Simulation summary

## orthorhombic hafnium silicide (HfSi) (space group Pnma, no. 62), hafnium-on-silicon-site plus silicon monovacancy pair
r²SCAN results
remark: not checked against measurements; uses lower magnetic states in which it wasn't relaxed
migration volume along b: 5.3 Å^3
effective attempt frequency ν* from the Vineyard formula, b direction: 3.7 THz
magnitude of the imaginary frequency at the saddle point along b: 1.2 THz

## OH-terminated amorphous HfO₂ (6.7 OH nm⁻²), N atom (in C8H25HfN4; bonded to 2 C and Hf, and to Hf of the surface) of reacted Hf(NMe2)4 (turned into C8H25HfN4 (with H from the slab, on Hf and O)), coverage = 0.84/nm2
r²SCAN ΔSCF on r²SCAN+rVV10 geometries results
remark: not checked against measurements; one small patch, and a learned potential made the glass; other products may be lower
N 1s binding energy shift relative to N bonded to 2 C and one Hf in gas-phase TDMAH: -0.53 eV
N 1s binding-energy shift excluding final-state relaxation (reference: N bonded to 2 C and Hf in the gas-phase Hf(NMe2)4 precursor): 0.52 eV
screening component of ΔE_B(N 1s) vs. N bound to 2 C and Hf in TDMAH vapor: -1.05 eV

## gallium arsenide (GaAs), interstitial C, charge 0, spin 1, about Cs symmetry, nucleus: Ga with 1 C at 1.97 Å and 3 As at 2.43 to 2.54 Å, 1.97 Å from the atom with the most spin, the higher in isotropic coupling's size of 2 such
r²SCAN on HSE06 geometries results
remark: the isotropic part lacks core polarization; in a test radical the isotropic part was over 25% off the all-electron value
⁶⁹Ga isotropic hyperfine coupling: 93.5 MHz
⁶⁹Ga anisotropic hyperfine parameter b (A∥ = a + 2b): 3.86 MHz

## Si-site Zn at the (110) twin boundary in NiSi (MnP structure type), 0.68 nm² per solute atom
PBEsol results
remark: not checked against measurements
solute segregation energy to the energetically preferred site from a substitutional site in bulk NiSi (negative if bound): -0.34 eV

## gaseous GaCl(NMe2), name: chloro(dimethylamido)gallium
ωB97M-V//ωB97X-D3(BJ) results
energy change on structural relaxation of the cation after vertical ionization: -1.26 eV
energy of the relaxed anion relative to the anion at the neutral geometry: -0.62 eV

## an isolated pair of neutral S and Ru atoms, lowest electronic state found, head-on collision, by centre-of-mass energy
scalar-relativistic MP2 results
remark: not checked against measurements
minimum approach distance at an energy of 1 eV: 1.565 Å
minimum approach distance at an energy of 3 eV: 1.515 Å
minimum approach distance at an energy of 10 eV: 1.398 Å
minimum approach distance at an energy of 30 eV: 1.230 Å
minimum approach distance at an energy of 100 eV: 1.001 Å
minimum approach distance at an energy of 1000 eV: 0.544 Å

## NH* + * → H* + N* on Ni(111), with * a surface site
rev-vdW-DF2 results
remark: this method missed its lab check
E_TS − E_IS, with the adsorbed reactant as initial state: 1.37 eV

## N vacancy with added 2 F near the interface of Si3N4 on Si(001), at a depth of 0.1 Å in the Si from interface 1
HSE06 results
remark: one site in one model
net spin moment, q = -1: 0.00 μB

## polar orthorhombic (Pca21) Hf₀.₅Zr₀.₅O₂ with Fe on 6.25% of the cation sites and compensating vacancies on 1.56% of the O sites, zero stress, one Hf₁₅Zr₁₅Fe₂O₆₃ special quasirandom structure (SQS)
HSE06 results
remark: not checked against measurements
B_VRH: 189 GPa
arithmetic mean of the Voigt and Reuss shear moduli: 101 GPa

## H-transfer step from adsorbed BH₃ to the Mo(111) surface, BH₃* → BH₂* + H*
rev-vdW-DF2 results
remark: not checked against measurements
Δ_rE for separately adsorbed species: -0.24 eV

## aq. reaction producing Si(ONH₂)(SiH₃)₃ + H₂ from NH₂OH + SiH(SiH₃)₃, 1 molar in pure water, molecules treated as undissociated, explicit solvent omitted
ωB97M-V/SMD//B3LYP-D4 results
remark: checked against only a few measurements
free energy of reaction ΔG_r (T = 25 °C): -30.7 kJ mol⁻¹
ΔE_elec of reaction: -26.3 kJ mol⁻¹

## AlN(10-10), with one NH2 on each top Al and one H on each top N, surface N atom (bonded to 3 H and Al; donating an H bond to F, donating an H bond to N; 0.1 Å above the adsorbate-free surface's top heavy atom) beside the adsorbed product of the step N-H* + WF6 → N-WF5* + HF, coverage 1.08 per nm²
r²SCAN ΔSCF on r²SCAN+rVV10 geometries results
remark: its lab check passed, but had no case like this; the product may have lower forms
N 1s core-electron binding energy (CEBE) from the adsorbate-free substrate's vacuum level on a scale anchored to one measured line: 404.15 eV
N 1s binding energy shift relative to the substrate peak: 3.28 eV
N 1s initial-state shift vs. the substrate line: 1.85 eV
N 1s XPS shift due to final-state effects, measured from the substrate's own peak: 1.43 eV

## N on O's site in amorphous In-Ga-Zn oxide (In:Ga:Zn = 5:1:6), at an O site originally bonded to Zn at 1.99 Å, In at 2.05 Å, Zn at 2.12 Å, In at 2.31 Å
HSE06 results
remark: a learned potential made the glass; not checked against measurements, and a related check on crystals missed; one site in one model
ε(-1/+1) − E_v: 1.64 eV

## amorphous InGaO_x (In/Ga = 3/1), O atom (neighbours In at 2.04 Å (which has 4 O), In at 2.12 Å (5 O), In at 2.22 Å (6 O); 2.57 Å from the defect) at an O vacancy (charge +1; the missing O was bonded to 3 In and 1 Ga; nearest metals Ga at 1.9 Å, In at 2.1 Å, In at 2.4 Å, In at 2.5 Å and In at 3.7 Å)
HSE06 on r²SCAN geometries results
remark: not checked against measurements; a learned potential made the glass; this form is never the stable one in HSE06
¹⁷O a_iso: -53.8 MHz
¹⁷O hyperfine principal value (smallest in magnitude): -40.9 MHz
¹⁷O HFC tensor principal value of intermediate magnitude: -41.3 MHz
largest-magnitude ¹⁷O A-tensor principal component: -79.1 MHz

## a-Si:H with 10 at.% H (H₁₂Si₁₀₈ model), one NO molecule, most favorable site in one cell, center to nearest glass atom 2.33 Å before insertion, shortest contact after insertion 2.24 Å for N–H, no thermal motion
r²SCAN+rVV10 results
remark: a learned potential made the glass; the search can miss sites where the gas takes an electron or reacts; for the intact gas, which may also react with the glass
highest harmonic eigenfrequency of the guest with the glass immobilised: 1870 cm-1
2nd highest guest harmonic frequency in the frozen-host approximation: 190 cm-1
harmonic vibrational frequency of the guest's 3rd highest mode with the glass atoms frozen: 150 cm-1
harmonic vibrational frequency of the guest's 4th highest mode with the glass atoms frozen: 130 cm-1
harmonic vibrational frequency of the guest's 5th highest mode with the glass atoms frozen: 90 cm-1
harmonic vibrational frequency of the guest's 6th highest mode with the glass atoms frozen: 70 cm-1

## scandium-doped AlN, hexagonal BN-like polymorph with planarity enforced, 25% cation-site doping, ε_xx = ε_yy = +1% referred to the wurtzite phase's (0001) plane, one SQS realization, Al₃₆Sc₁₂N₄₈
r²SCAN results
remark: not checked against measurements
ΔE relative to the wurtzite film: 225.4 meV per formula unit